Computed values

Task: estimate the rev-vdW-DF2 result for the elementary step MoO2* + * → MoO* + O* on Mo(110) (remark: the saddle has no imaginary mode on a rigid slab; an earlier saddle may be higher).
Answer: stretched Mo-O bond length in the TS geometry (bond breaking) 3.15 Å, Bader charge on the adsorbate in the transition state (net) -1.80 e and ZPE correction to the forward barrier 0.00 eV